Computed values

crystal; symmetry; case; theory; remark; result
elemental silicon; -; Ru at an interstitial site (Ru_i), 1×10^20 uncharged defects per cm³, each with 2 unpaired electrons; PBEsol (partly with r²SCAN force constants) + T-matrix and Boltzmann transport; "the same calculation in r2SCAN missed its lab check; leaves out scattering by the defect's spin or reorientation; from a small supercell, whose images affect the defect strongly"; "mean inverse phonon lifetime at 1 THz from defect-induced force-constant changes alone 0.031 ns⁻¹; mean inverse phonon lifetime at 1.5 THz from defect-induced force-constant changes alone 0.16 ns⁻¹; mean inverse phonon lifetime at 2 THz from defect-induced force-constant changes alone 0.54 ns⁻¹; mean inverse phonon lifetime at 3 THz from defect-induced force-constant changes alone 20 ns⁻¹; mean inverse phonon lifetime at 4 THz from defect-induced force-constant changes alone 73 ns⁻¹; mean inverse phonon lifetime at 6 THz from defect-induced force-constant changes alone 81 ns⁻¹"
ZnInGaO4; R3m; S on O's site, ordered model, (1 Ga + 3 Zn)-coordinated O site, neutral, 1e20 defects/cm³; HSE06 (partly with r²SCAN force constants) + T-matrix and Boltzmann transport; "the same calculation in r2SCAN missed its lab check; the real, disordered material conducts heat much less well"; "mean inverse phonon lifetime at 0.5 THz from defect-induced force-constant changes alone 0.0038 ns⁻¹; mean inverse phonon lifetime at 1.5 THz from defect-induced force-constant changes alone 0.69 ns⁻¹"
zinc-blende AlAs; F-43m; Ge on As's site, charge +1, 2 unpaired electrons, no free-carrier scattering, 1e20 defects/cm³; PBEsol (partly with r²SCAN force constants) + T-matrix and Boltzmann transport; "the same calculation in r2SCAN missed its lab check on dopants that give free carriers; the defect's scattering is probably a little low; leaves out scattering by the defect's spin or reorientation; rough, as its electronic state depends on the k-points; sensitive to a small gap between the defect's levels"; "mean inverse phonon lifetime at 0.5 THz from defect-induced force-constant changes alone 0.074 ns⁻¹; mean inverse phonon lifetime at 1 THz from defect-induced force-constant changes alone 1.5 ns⁻¹; mean inverse phonon lifetime at 1.5 THz from defect-induced force-constant changes alone 11 ns⁻¹; mean inverse phonon lifetime at 2 THz from defect-induced force-constant changes alone 67 ns⁻¹; mean inverse phonon lifetime at 3 THz from defect-induced force-constant changes alone 74 ns⁻¹; mean inverse phonon lifetime at 4 THz from defect-induced force-constant changes alone 71 ns⁻¹"
beta-gallia; C2/m; As at an interstitial site (As_i), +5 charge state, 1 × 10²⁰ defects per cm³, excluding phonon scattering by free carriers; PBEsol (partly with r²SCAN force constants) + T-matrix and Boltzmann transport; "the same calculation in r2SCAN missed its lab check on dopants that give free carriers; the defect's scattering is probably a little low; the longest shear waves are probably too slow"; mean inverse phonon lifetime at 1 THz from defect-induced force-constant changes alone 3.4 ns⁻¹
monoclinic hafnium dioxide; P2_1/c; O-site As (As_O), 1×10²⁰ cm⁻³ defects of net charge +1, arsenic displaced on relaxation to a quasi-interstitial position by the empty threefold oxygen site, scattering by free electrons and holes omitted; r²SCAN + T-matrix and Boltzmann transport; "this method missed its lab check on dopants that give free carriers; the defect's scattering is probably a little low; the host's anharmonic force constants fit less well than usual"; "mean inverse phonon lifetime at 1.5 THz from defect-induced force-constant changes alone 15 ns⁻¹; mean inverse phonon lifetime at 2 THz from defect-induced force-constant changes alone 61 ns⁻¹; mean inverse phonon lifetime at 3 THz from defect-induced force-constant changes alone 83 ns⁻¹; mean inverse phonon lifetime at 4 THz from defect-induced force-constant changes alone 93 ns⁻¹; mean inverse phonon lifetime at 6 THz from defect-induced force-constant changes alone 140 ns⁻¹; mean inverse phonon lifetime at 8 THz from defect-induced force-constant changes alone 130 ns⁻¹"
4H-carborundum; -; C-site Cl (Cl_C), 4H polytype, C(h) site, neutral charge state, 1 unpaired electron, defect concentration 1×10²⁰ cm⁻³; HSE06 (partly with r²SCAN force constants) + T-matrix and Boltzmann transport; "the same calculation in r2SCAN missed its lab check; leaves out scattering by the defect's spin or reorientation; from a small supercell, whose images affect the defect strongly"; "mean inverse phonon lifetime at 2 THz from defect-induced force-constant changes alone 0.14 ns⁻¹; mean inverse phonon lifetime at 3 THz from defect-induced force-constant changes alone 0.88 ns⁻¹; mean inverse phonon lifetime at 4 THz from defect-induced force-constant changes alone 3.7 ns⁻¹; mean inverse phonon lifetime at 6 THz from defect-induced force-constant changes alone 39 ns⁻¹; mean inverse phonon lifetime at 8 THz from defect-induced force-constant changes alone 150 ns⁻¹; mean inverse phonon lifetime at 12 THz from defect-induced force-constant changes alone 120 ns⁻¹"
gallium(III) phosphide; -; Al at an interstitial site (Al_i), +1 charge state, 1 × 10²⁰ defects per cm³, excluding phonon scattering by free carriers; PBEsol (partly with r²SCAN force constants) + T-matrix and Boltzmann transport; "the same calculation in r2SCAN missed its lab check on dopants that give free carriers; the defect's scattering is probably a little low"; "mean inverse phonon lifetime at 0.5 THz from defect-induced force-constant changes alone 0.022 ns⁻¹; mean inverse phonon lifetime at 1 THz from defect-induced force-constant changes alone 0.49 ns⁻¹; mean inverse phonon lifetime at 1.5 THz from defect-induced force-constant changes alone 6.7 ns⁻¹; mean inverse phonon lifetime at 2 THz from defect-induced force-constant changes alone 120 ns⁻¹; mean inverse phonon lifetime at 3 THz from defect-induced force-constant changes alone 85 ns⁻¹"
gallium(III) nitride; -; Cl at an interstitial site (Cl_i), +1 charge state, 1 × 10²⁰ defects per cm³, excluding phonon scattering by free carriers; r²SCAN + T-matrix and Boltzmann transport; "this method missed its lab check on dopants that give free carriers; the defect's scattering is probably a little low"; "mean inverse phonon lifetime at 1 THz from defect-induced force-constant changes alone 1.7 ns⁻¹; mean inverse phonon lifetime at 1.5 THz from defect-induced force-constant changes alone 18 ns⁻¹; mean inverse phonon lifetime at 2 THz from defect-induced force-constant changes alone 160 ns⁻¹; mean inverse phonon lifetime at 3 THz from defect-induced force-constant changes alone 47 ns⁻¹; mean inverse phonon lifetime at 4 THz from defect-induced force-constant changes alone 72 ns⁻¹; mean inverse phonon lifetime at 6 THz from defect-induced force-constant changes alone 82 ns⁻¹"
rutile stannic oxide; P4_2/mnm; Sn-site Mg (Mg_Sn), 1 × 10²⁰ cm⁻³ defects in the -1 charge state, 1 unpaired electron each, excluding scattering by free carriers; r²SCAN + T-matrix and Boltzmann transport; "this method missed its lab check on dopants that give free carriers; the defect's scattering is probably a little low; leaves out scattering by the defect's spin or reorientation; the change in the bonds probably reaches beyond the atoms calculated; sensitive to a small gap between the defect's levels"; "mean inverse phonon lifetime at 1.5 THz from defect-induced force-constant changes alone 2.3 ns⁻¹; mean inverse phonon lifetime at 2 THz from defect-induced force-constant changes alone 7.9 ns⁻¹; mean inverse phonon lifetime at 3 THz from defect-induced force-constant changes alone 100 ns⁻¹; mean inverse phonon lifetime at 4 THz from defect-induced force-constant changes alone 100 ns⁻¹; mean inverse phonon lifetime at 6 THz from defect-induced force-constant changes alone 110 ns⁻¹; mean inverse phonon lifetime at 8 THz from defect-induced force-constant changes alone 110 ns⁻¹"
bixbyite indium sesquioxide; -; In-site Co (Co_In), S6-symmetric In site, q = +1, 1 unpaired electron(s), no free-carrier scattering, 1×10²⁰ cm⁻³; PBEsol (partly with r²SCAN force constants) + T-matrix and Boltzmann transport; "the same calculation in r2SCAN missed its lab check on dopants that give free carriers; the defect's scattering is probably a little low; leaves out scattering by the defect's spin or reorientation; the change in the bonds probably reaches beyond the atoms calculated; sensitive to a small gap between the defect's levels"; "mean inverse phonon lifetime at 0.5 THz from defect-induced force-constant changes alone 0.0073 ns⁻¹; mean inverse phonon lifetime at 1 THz from defect-induced force-constant changes alone 0.11 ns⁻¹; mean inverse phonon lifetime at 1.5 THz from defect-induced force-constant changes alone 0.61 ns⁻¹; mean inverse phonon lifetime at 2 THz from defect-induced force-constant changes alone 2.5 ns⁻¹; mean inverse phonon lifetime at 3 THz from defect-induced force-constant changes alone 30 ns⁻¹; mean inverse phonon lifetime at 4 THz from defect-induced force-constant changes alone 56 ns⁻¹"